crystal	case	functional	remark	result
SiHCl₂_ads on ruthenium (0001)	-	rev-vdW-DF2	this method missed its lab check	E_f [HCl(g)/SiH₄(g)/H₂(g) reference] -4.02 eV
CHCHCHC_ads on molybdenum (110)	-	r2SCAN+rVV10//rev-vdW-DF2	the same calculation in rev-vdW-DF2 missed its lab check	formation energy (reference species: CH₄(g), H₂(g)) 2.95 eV
F_i in a-InGaZnO₄ (quench rate 270 K/ps)	site of a twofold-coordinated fluoride anion at charge -1, F–In distances of 2.12 and 2.21 Å, Fermi energy at the conduction band edge, with respect to ½F₂	r²SCAN	a learned potential made the glass; not checked against measurements; one site in one model	charged-state formation energy (q = -1) -3.42 eV
NH2 adsorbed on Rh(111) precovered with 1.9 (Cp) per nm²	1.57 nm² cell	RPBE//rev-vdW-DF2	the same calculation in rev-vdW-DF2 missed its lab check on clean surfaces	formation energy (reference species: NH₃(g), H₂(g)) 0.27 eV